Computed values

crystal & space group & case & functional & remark & ⁹¹Zr anisotropic hyperfine coupling constant b (A∥ = a + 2b) [MHz] \\
\hline
monoclinic ZrO2 & P21/c & Ca on Zr's site next to F on O's site, charge 0, spin 1/2, on the O site with 3 Zr at a mean 2.09 Å, about C1 symmetry, nucleus: Zr with 7 O at 2.04 to 2.35 Å, 2.06 Å from the atom with the most spin & r²SCAN on HSE06 geometries & this charge is never the stable one; the isotropic part lacks core polarization; in a test radical the isotropic part was over 25% off the all-electron value & -1.13 \\
ordered Hf₀.₅Zr₀.₅O₂ & Pc & hafnium-site strontium neighboring a hydrogen interstitial, polar orthorhombic phase, Hf and Zr in alternate (001) planes, charge 0, spin 1/2, about C1 symmetry, nucleus: Zr with 7 O at 2.02 to 2.31 Å, 2.1 Å from the atom with the most spin & DD-PBE0 on HSE06 geometries & this charge is never the stable one; the isotropic part lacks core polarization & 0.80 \\